Simulation summary

At the HSE06 on r²SCAN geometries level, an O atom (bonded to 2 In and 2 Zn; 3.12 Å from the defect) at an O vacancy holding one H (charge -1; as H on metal; the missing O was bonded to 2 Ga and 1 Zn; nearest metals Ga at 1.9 Å, Zn at 2.5 Å, Ga at 2.9 Å, Ga at 3.1 Å and In at 3.6 Å) in amorphous InGaZnO4 (remark: such values missed their lab check; a learned potential made the glass; metals trap two of the electrons, and in HSE06 such forms are almost never as stable as charge +1; includes a lasting rearrangement of the glass; the sign means little, as η is near 1) shows a quadrupole coupling C_Q of ¹⁷O of 2.36 MHz.